With TASK, we obtain for a vacancy on the Si sublattice near the nitrided SiO2/4H-SiC interface on the polar faces (5.8 Å into the 4H-SiC from interface 1, the Si face, (0001), of 4H-SiC against nitrided SiO2, at a site bonded to 4 C) (remark: one site in one model; shallow levels aren't counted; the defect moves or rebonds away from this site; includes a wider rearrangement of the stack) an equilibrium defect charge at E_F − E_V = 0, referenced to the 4H-SiC valence band of 2 e and a stable charge state at the CBM of 4H-SiC of -3 e.